Calculated properties

Calculations on a metal with a share of the trapped electrons at an O vacancy holding one H (charge -1; with two electrons trapped on metals) in amorphous InGaZnO$_{4}$ with a low mass density of 5.53 g cm⁻³ with LAK on r²SCAN geometries (remark: such values missed their lab check, which had only other elements; a learned potential made the glass; some sites may ionize in a larger cell; some sites aren't minima in HSE06; some sites include a lasting rearrangement of the glass; most sites are probably less stable than at charge +1) yield a mean magnitude of the ¹¹⁵In quadrupolar coupling constant C_Q over 26 sites where that atom is In of 342 MHz, a minimum magnitude of the ¹¹⁵In quadrupolar coupling constant C_Q over 26 In sites of 174 MHz, a max abs(C_Q) for ¹¹⁵In over 26 sites where that atom is In of 579 MHz, a 1σ width of the distribution of indium-115 quadrupolar coupling (C_Q) magnitudes over 26 In sites of 114 MHz, a ¹¹⁵In C_Q magnitude (mean of the 10 sites with 3 O neighbors) of 373 MHz and a ¹¹⁵In C_Q magnitude (mean of the 11 sites with 4 O neighbors) of 286 MHz.

Calculations on a metal with a share of the trapped electrons at an O vacancy holding one H (charge -1; with two electrons trapped on metals) in In-Ga-Zn oxide (amorphous, 10:1:1 metal atomic ratio) with r²SCAN (remark: such values missed their lab check, which had only other elements; a learned potential made the glass; most sites may ionize in a larger cell; some sites include a lasting rearrangement of the glass; most sites are probably less stable than at charge +1) yield a mean magnitude of the ¹¹⁵In quadrupolar coupling constant C_Q over 11 sites where that atom is In of 244 MHz, a minimum magnitude of the ¹¹⁵In quadrupolar coupling constant C_Q over 11 In sites of 95 MHz, a max abs(C_Q) for ¹¹⁵In over 11 sites where that atom is In of 481 MHz, a 1σ width of the distribution of indium-115 quadrupolar coupling (C_Q) magnitudes over 11 In sites of 107 MHz, a ¹¹⁵In C_Q magnitude (mean of the 3 sites with 3 O neighbors) of 148 MHz and a ¹¹⁵In C_Q magnitude (mean of the 6 sites with 4 O neighbors) of 257 MHz.